Computed values

Q: What does DFT (PBEsol) give for monoclinic magnesium zinc telluride (MgZn<sub>7</sub>Te<sub>8</sub>) in Pm, No. 6?
A: The volumetric mass density is 5.443 g/cm³, the mean nearest-neighbour (NN) spacing is 2.638 Å, the lattice parameter a is 7.470 Å, the b lattice parameter is 4.318 Å, the c-axis lattice parameter is 14.21 Å and the conventional unit cell angle β is 90.02 deg.

Q: What does DFT (PBEsol) give for monoclinic calcium vanadium nitride (Ca<sub>2</sub>VN<sub>3</sub>) in C2/c, No. 15 ((001) biaxial strain, ε = +2.25%)?
A: The calculated bandgap energy is 1.71 eV.